Simulation summary

* neptunium triiodide (Cmcm), two-dimensional crystal, 2 layers: rVV10+SOC largest spin moment on one atom 3.712 μB, largest orbital moment on one atom, in size 3.068 μB
* SiGe (R3m): TASK calculated widest gap near the Fermi level 0.984 eV, calculated gap between filled and empty levels 0.984 eV [experiment: Si0.5Ge0.5 (alloy, amorphous): optical gap = 1.45 eV (film, hydrogenated a-Si,Ge:H, about 50 at.% Ge, glow discharge, Tauc plot)]
* Au1 Bi1 Sn1 (P3m1), (11-20)-oriented surface, 10.5 Å film: DFT-HSE06 (remark: doubtful: it includes the strain energy of another functional's geometry) surface energy 0.45 J/m²
* B2 IrAl, cobalt incorporated on the aluminum sublattice (Co_{Al}), 1 in 16: DFT-r2SCAN substitution energy 1.77 eV